Computed values

Q: What does HSE06 on r2SCAN+rVV10 geometries give for a freestanding (112)-oriented tetragonal Hf$_{0.5}$Zr$_{0.5}$O$_{2}$ (P42/nmc) thin film with a thickness of 8 cation layers (orientation given for a 3.6 Å × 3.6 Å × 5.2 Å cell, alternating hafnium and zirconium planes, biaxial strain ε = -1.5%, bare surfaces) (remark: not checked against measurements; the k-mesh can miss a band edge)?
A: The electron affinity measured from the bulk E$_{C}$ to the mean of the two surface vacuum levels is 2.05 eV.

Task: estimate the r2SCAN+rVV10 result for a free-standing (001) film of 4 cation layers cut from tetragonal (P42/nmc) HfO2 (indexed on a 3.6 × 3.6 × 5.2 Å cell, in-plane lattice relaxed, with areas as cut, bare) (remark: not checked against measurements; the film left that phase as it relaxed, and what it became depends on the search; the k-mesh can miss a band edge).
Answer: mean electron affinity of the two faces 3.34 eV

Task: estimate the r2SCAN+rVV10 result for an unsupported orthorhombic GeO$_{2}$(001) film (α-PbO$_{2}$ type, Pbcn, 6 cation layers) (hkl for a 4.3 × 5.3 × 4.8 Å cell, 2×1 in-plane cell, +2 H$_{2}$O per face per 46 Å²) (remark: not checked against measurements; sensitive to the arrangement of H; the k-mesh can miss a band edge).
Answer: electron affinity measured from the bulk E$_{C}$ to the mean of the two surface vacuum levels 4.84 eV

Task: estimate the r2SCAN+rVV10 result for a free-standing (110) film of 4 cation layers cut from rutile (P42/mnm) TiO2 (2×1 cell, with 1 × (O replaced by 2 Cl) on each face per 38 Å² cell) (remark: not checked against measurements; the k-mesh can miss a band edge).
Answer: electron affinity measured from the bulk E$_{C}$ to the mean of the two surface vacuum levels 5.93 eV